First-principles data

crystal; case; theory; remark; nuclear quadrupole coupling constant C_Q of ⁶⁷Zn [MHz]; EFG tensor asymmetry
amorphous InGaZnO4 of low density (5.24 g/cm³); Zn atom (bonded to 4 O at 1.95 to 1.98 Å), defect-free, quenched sample 8; DFT (r2SCAN); "such values missed their lab check; a learned potential made the glass"; 16.6; 0.74